{"compound": "TiV2N", "space_group": "No. 129", "method": "HSEsol", "density of states within about 0.4 eV of the Fermi level [states/eV per atom]": 0.559}
{"compound": "WPt4(110)", "space_group": "No. 87", "system": "4.4 Å thin film", "method": "MGGAC", "density of states within about 0.2 eV of the Fermi level [states/eV per atom]": 0.938}
{"compound": "strontium zirconium selenide", "space_group": "No. 62", "method": "HSE06", "energy of formation [eV per atom]": -1.8}
{"compound": "GaAlNP", "space_group": "No. 26", "method": "r²SCAN+D3(BJ)-ATM", "volume [Å³ per atom]": 15}